DFT (LDA) gives a bilayer of GaSe-type Ga2SeTe (Se-Ga-Ga-Te from the bottom) on SnSe2 sliding from AbC AbbA to AbC BccB stacking (sites lettered from the bottom, anions in capitals, strained to a common lattice) (remark: not checked against measurements; rough, as the gap is nearly or fully closed; the LDA lacks long-range dispersion) an interlayer binding energy (in AbC AbbA stacking) of 11.71 meV/Å². optB86b-vdW gives an antiparallel two-layer stack whose upper PtS2 layer glides over the lower HfS2 layer from AbC AcB to AbC BaC stacking order (sites lettered from the bottom, anions in capitals, strained to a common lattice) (remark: not checked against measurements; this method probably binds layers somewhat too strongly) an interlayer binding energy in AbC AcB stacking of 21.93 meV/Å^2, a sliding barrier out of AbC AcB stacking of 20.03 meV per unit cell, an area-normalised sliding barrier from the AbC AcB stacking of 1.808 meV/Å^2 and a sliding barrier out of AbC BaC stacking of 10.34 meV per unit cell.